Calculated properties

PBEsol gives PbSi₃C₄ [Amm2] (Pm order) an energy relative to the Amm2 order of 0.000 meV/atom. PBE predicts that YInN2 [P4/nmm] has an elastic Debye temperature of 517.7 K. rVV10 predicts that Sn₆C₅Ge [P3m1] has a volume of 18.6 Å³/atom. PBEsol predicts that Hg₄S₂SeTe [P3m1] has a calculated band gap of 0.00 eV.